First-principles data

| compound | system | theory | remark | per-atom dissociation energy of the supported cluster into isolated adatoms [eV] | E$_{form}$ per atom (vs. bulk metal) [eV] | average energy per atom needed to remove all atoms of the cluster from the surface to vacuum as free atoms [eV] |
|---|---|---|---|---|---|---|
| Co_5 cluster on α-cristobalite SiO$_2$(101) (4.9 NH$_2$/nm²) | most stable cluster geometry obtained, surface reaction not included | PBEsol | the same calculation in r2SCAN+rVV10 missed its lab check; may include a change of the surface itself; the surface is metastable, as it has a lower form | 0.98 | 2.53 | 3.29 |